Computed values

| Formula | Space group | Method | L* | CIELAB a* (+ red, − green) | CIE 1976 b* coordinate | Chroma C* |
|---|---|---|---|---|---|---|
| BaRhAl | Pnma | r²SCAN | 78 | 1 | 2 | 2 |
| Sr3Ir2Ge4 | C2/m | r²SCAN | 70 | -2 | -1 | 2 |
| In6Zn7 | R-3m | r²SCAN | 93 | 0.00 | -1 | 1 |
| CuAu2Zn6 | Immm | r²SCAN | 92 | -1 | 13 | 13 |
| TiPd7Cu4 | P-3m1 | r²SCAN | 84 | 1 | 4 | 4 |
| GaZnPdRh | P4mm | r²SCAN | 75 | -1 | 5 | 5 |
| TaP2Se6 | R3 | r²SCAN+rVV10 | 67 | 0.00 | 9 | 9 |
| Y6C2S | C2/m | r²SCAN | 64 | 2 | 6 | 6 |